Simulation summary

DFT-r2SCAN run on YCoRuGe2 (I-4m2), As substituting for Ge, 25% As finished: lattice constant a = 4.051 Å, lattice constant c = 10.10 Å, mean distance from the doped site to its 5 nearest neighbours = 2.408 Å, change in volume per atom = -0.343 %
r2SCAN+rVV10 run on Fe₃Al₂Si (P6₃/mmc) finished: magnetic moment = 0.89 μB/atom
DFT-r2SCAN run on Mo₃RuCo₂Si₃ (P3m1), Ga replacing Si (next to 3 Co, 3 Mo, 1 Ru and 3 Si), 1 of 12 replaced finished: substitution energy = 0.54 eV
DFT-PBEsol run on La2PTe (R3m), neutral P vacancy, 28-atom cell finished: density of states within about 0.4 eV of the Fermi level = 0.587 states/eV per atom
DFT-HSE06 run on Ru4Rh3 (P63/m), (0001) surface, 4.3 Å film finished: work function = 5.16 eV
DFT-PBEsol run on CoPd6Zn (P4/mmm), neutral H interstitial, 32-atom cell, from the pure elements finished: formation energy = -0.22 eV
EAM (force field) run on FePt5Ni6 (Immm) finished: bulk modulus = 204 GPa
DFT-r2SCAN run on CaAgF₃ (112̄0) (R3c), film 8.9 angstroms in thickness finished: electron affinity = 3.22 eV
DFT-HSE06 run on Ta₂WB₂, (100)-oriented slab, approximately 12 Å thick, indexed in the unit cell of the ordered structure finished: work function = 4.26 eV
DFT (LDA) run on LiSrBi (Pnma) finished: calculated band gap = 0.58 eV
vdW-DF-cx run on Pt₅In (100) (C2/m), film 9.2 angstroms in thickness (remark: doubtful: it includes the strain energy of another functional's geometry) finished: surface energy = 1.77 J/m2
HISS run on Mn2Sn3O8 (C2/m), N substituting for O (next to 3 Sn), 1 in 16 (remark: doubtful) finished: calculated widest gap near the Fermi level = 1.467 eV
DFT-HSE06 run on Cs3Au2Br (P4/mmm) finished: calculated band gap = 2.02 eV
DFT-r2SCAN run on epsilon1-copper germanide (Pmmn) finished: density of states within about 0.2 eV of the Fermi level = 0.267 states/eV per atom
r2SCAN+rVV10 run on D019 WIr3 (P63/mmc), Pb substituting for W, 1 in 6 finished: density of states within about 0.4 eV of the Fermi level = 0.464 states/eV per atom
v2-sregTM run on InBi₂Se₄ (R3̄m), 2D sheet, 1L finished: work function = 4.87 eV